Computed values

1. Ir (space group Fm-3m, cubic), cleavage along a (111) plane doped with Al at Ir sites, 1 Al per 4 primitive in-plane unit cells (planar density 3.91 × 10¹⁴ cm⁻²), electrically neutral cell, fracture plane between layers initially 2.22 Å apart: RPBE on rescaled r2SCAN geometries (remark: not checked against measurements) relaxed work of separation (both faces together) 4.15 J/m²
2. 4H-SiC (space group P63mc, hexagonal), O–vacancy complex (O_{i}–V_{Si}), h configuration on the Si sublattice, M(q = 0) = 0 μ_B, M(q = -1) = 1 μ_B: r2SCAN + one-dimensional multiphonon theory with HSE06 coupling (remark: the same atoms are lower as another defect; the spin is unsure; may be a broken-symmetry spin state; from an extrapolated curve; other routes probably dominate; such values missed their lab check badly, and real capture can be far faster) direct multiphonon capture cross-section at 300 K (hole capture at charge -1) 2.5e-20 cm²
3. Ca on Ga's site with added H near the interface of Al2O3 on GaN(0001), 3.3 Å deep in GaN, interface 1, Ga-face (0001) GaN/Al2O3: HISS (remark: one site in one model; involves a charge at which the stack's own anions bond to each other; its depth differs with its charge; the same calculation in HSE06 missed its lab check) transition level above valence band of GaN (+2/0) 0.65 eV
4. PH3 on beta-Si3N4 (10-10) having 4.5 NH2/nm² plus 4.5 NH/nm², coverage 0.76 × 10¹⁴ cm⁻², molecular state: r2SCAN+rVV10 shortest nonbonded distance from adsorbate P to surface H 2.93 Å, largest change in P-H bond length on adsorption 0.002 Å